Calculated properties

According to SCAN, TiCs<sub>3</sub>F<sub>6</sub> (I4/mmm, no. 139) has a maximum local spin moment of 0.824 μB.
At the HSE06+D3 level, C10H6Br2N2O4 (P-1) shows a crystallographic density D<sub>x</sub> of 2.053 g/cc, an average nearest-neighbor distance of 1.223 angstrom, an a-axis lattice constant of 5.183 angstrom, a b lattice parameter of 5.837 angstrom, a c-axis length of 10.51 angstrom and an average first-shell bond length around the Br site of 1.869 angstrom.
According to HISS, GaInHf<sub>6</sub>N (P3m1, no. 156) has a calculated VBM–CBM gap of 0.00 eV.
According to r2SCAN, ULi<sub>3</sub>O<sub>4</sub> (Cmmm, no. 65) has a maximum local spin moment of 1.090 μB.
According to PBEsol, InHgAgTe<sub>3</sub> (Cm, no. 8) has an enthalpy of formation of -0.19 eV atom⁻¹.
According to PET-OMat-S (machine-learned potential), PdMnS<sub>2</sub> (R-3m, no. 166) has a volume per atom of 16.5 A^3/atom.
According to Stillinger-Weber (force field), Zn<sub>6</sub>SSe<sub>2</sub>Te<sub>3</sub> (Pmm2, no. 25) has a modulus of rigidity (Hill average) of 32.24 GPa, a Hill Young's modulus E<sub>H</sub> of 85.14 GPa, a Poisson's ratio (Voigt–Reuss–Hill average) of 0.320, a v<sub>L</sub> (polycrystal) of 4.794 km/s, an isotropic aggregate V<sub>S</sub> of 2.466 km/s and an elastic Debye temperature θ<sub>D</sub> of 280.5 K.
According to PBEsol, Pd<sub>10</sub>SeS<sub>7</sub> (P1, no. 1) (-1% uniaxial strain along [010]) has a volume per atom of 16.5 A^3/atom.